DFT results

compound  space group  theory  remark  electron effective mass [m_e]
Cd6SeS5  P-62m  HSE06  -  0.12
Ga6Se5S  P3m1  LDA  -  0.11
K2LaYO4  P2/m  r2SCAN+D3(BJ)  doubtful  0.74
HfGe2SiO8  I-4m2  rMGGAC  -  0.41
Ba4Hf3PbO12  P4/mmm  AK13  -  0.53
ZnCdSn2P3Sb  P1  r2SCAN  -  0.06
ordered NaBr0.75Cl0.25  Amm2  r2SCAN  -  0.44
Sr4N2HI  R-3m  optB88-vdW  -  0.74